SnPbGe2CSi3 (Pm) / SOGGA (remark: doubtful: the cell and its end members may not have kept one structure) / energy of mixing from SnPbGe3Si3 and SnPbC3Si3 in the Pm structure: 67.83 meV/atom